r2SCAN predicts that a Si dangling bond (backed by two Si and one Ge, a model of the Pb1 centre) near the interface of SiO₂ on strained Si₀.₇₅Ge₀.₂₅(001), lattice-matched in-plane to Si (1.0 Å into the Si0.75Ge0.25 from interface 1, total charge 0, reaction: Si• + H2S → Si-SH + H) (remark: one path at one site in one model; an end point may not be fully relaxed; not checked against measurements) has a relative energy of the initial state (zero: separated neutral dangling bond and H₂S gas molecule) of 0.05 eV and an energy at the top of the minimum-energy path relative to the unreacted neutral dangling bond and isolated H₂S of 1.78 eV.